DFT results

The (11-20) surface of LaMnSbO6 (P312) (ending in O over O and O) was studied in r2SCAN+U, where its filled surface states above valence top equals 0.71 eV, its empty surface states below conduction bottom equals 0.51 eV and its tensile surface stress averaged over directions equals 0.8 N/m.

Within r2SCAN meta-GGA, the (100) surface of orthorhombic calcium titanium oxide (Pnma) (terminated by 2 O, with Ca beneath) is found to have a filled surface states above valence top of 0.24 eV and a tensile surface stress averaged over directions of 0.6 N/m.

The (001) surface of SrFeF5 (P21/c) (F-terminated, with F and F beneath) was studied in r2SCAN+U, where its filled surface states above valence top equals 0.66 eV, its empty surface states below conduction bottom equals 0.14 eV and its tensile surface stress averaged over directions equals 0.6 N/m.

Within r2SCAN meta-GGA, the (100) surface of BaNdInO4 (P21/c) (O-terminated, with Ba beneath) (remark: 4f levels left out) is found to have a filled surface states above valence top of 0.56 eV, an empty surface states below conduction bottom of 0.45 eV and a tensile surface stress averaged over directions of -0.4 N/m.

Within r2SCAN meta-GGA, the (10-1) surface of double perovskite lanthanum magnesium titanate (O-terminated, with O and O beneath) is found to have a filled surface states above valence top of 0.31 eV and a tensile surface stress averaged over directions of 2.0 N/m.

Within r2SCAN+U, the (10-14) surface of ilmenite-type NiMnO3 (R-3) (ending in O over 2 O) is found to have a filled surface states above valence top of 0.60 eV, an empty surface states below conduction bottom of 0.34 eV and a tensile surface stress averaged over directions of 2.1 N/m.

The (110) surface of LaNiO2(O2) (P-1) (O-terminated, with O and LaNi beneath) was studied in r2SCAN+U, where its filled surface states above valence top equals 0.21 eV and its tensile surface stress averaged over directions equals 0.9 N/m.

The (101) surface of Ti2O(PO4)2 (P-1) (O-terminated, with O, P, 2 O, OP and 2 O beneath) was studied in r2SCAN meta-GGA, where its filled surface states above valence top equals 1.48 eV and its tensile surface stress averaged over directions equals 0.2 N/m.

Within r2SCAN+rVV10, the (10-1) surface of C8H16FeN4Na2O4S2 (P21/c) (terminated by 2 H (out of 3 H), with CH, a half-occupied layer of H6O4N2, S, CN, C2H, 3 H, Na2Fe, H (out of 3 H) and CH beneath) is found to have a filled surface states above valence top of 0.30 eV and a tensile surface stress averaged over directions of 0.1 N/m.

Within r2SCAN meta-GGA, the (01-11) surface of Cs3NaMo2O8 (P-3m1) (ending in half a plane of Cs over O) is found to have a filled surface states above valence top of 0.33 eV and a tensile surface stress averaged over directions of 0.4 N/m.

The (11-1) surface of gunningite (ZnSO4·H2O) (O-terminated, with SOH beneath) was studied in r2SCAN meta-GGA, where its filled surface states above valence top equals 0.73 eV, its empty surface states below conduction bottom equals 0.13 eV and its tensile surface stress averaged over directions equals 0.5 N/m.

The (010) surface of Ca2LuRuO6 (P21/c) (O-terminated, with O and Ca beneath) was studied in r2SCAN meta-GGA, where its filled surface states above valence top equals 0.28 eV and its tensile surface stress averaged over directions equals 0.3 N/m.

Within r2SCAN meta-GGA, the (001) surface of TbMoO4F (P21/c) (O-terminated, with F (out of OF), O (out of OF) and Mo beneath) (remark: 4f levels left out) is found to have a filled surface states above valence top of 0.17 eV and a tensile surface stress averaged over directions of 0.8 N/m.

Within r2SCAN+U, the (001) surface of UV3O10 (P-1) (O-terminated, with O beneath) is found to have a filled surface states above valence top of 0.52 eV and a tensile surface stress averaged over directions of 1.1 N/m.

The (100) surface of BiIrSe (P213) (ending in BiSe over Ir) was studied in r2SCAN meta-GGA, where its filled surface states above valence top equals 0.26 eV, its empty surface states below conduction bottom equals 0.17 eV and its tensile surface stress averaged over directions equals -0.1 N/m.

The (10-10) surface of 6H-silicon carbide (P63mc) (SiC-terminated, with SiC beneath) was studied in r2SCAN meta-GGA, where its filled surface states above valence top equals 1.09 eV, its empty surface states below conduction bottom equals 1.18 eV and its tensile surface stress averaged over directions equals -1.4 N/m.